At the DFT (r2SCAN) level, a neutral vacant antimony site (site 2 of 4) in In$_{4}$GaAsSb$_{4}$ in #44 (30-atom host supercell, chemical potentials taken from the elemental phases) shows a ΔE$_{f}$ of 2.69 eV.
At the PBEsol+SOC level, Ce substituting for La in LaIrH6 in R-3m (1 in 4) (remark: doubtful) shows a net spin magnetization integrated over the cell of 0.945 μB and a highest spin moment of any atom of 0.887 μB.